First-principles data

Compound & System & Functional & Remark & Vertical level above valence band of Si0.5Ge0.5 (charge 0 to -1) [eV] & Relaxation energy after the vertical transition (charge 0 to -1) [eV] & Vertical level above valence band of Si0.5Ge0.5 (charge -1 to 0) [eV] & Relaxation energy after the vertical transition (charge -1 to 0) [eV] & Mass-weighted displacement ΔQ between the charge states (0/-1) [amu^½ Å] \\
\hline
V_Ge near the interface of Si$_{0.5}$Ge$_{0.5}$ grown pseudomorphically on Si(001) & 7.8 Å from interface 1 on the Si$_{0.5}$Ge$_{0.5}$ side, at a site with 2 Ge and 2 Si nearest neighbours & hybrid DFT (HSE06) & one site in one model; a nearby site is lower; a lower state of another sort isn't counted; this method missed its lab check & 0.50 & 0.16 & 0.20 & 0.14 & 3.0 \\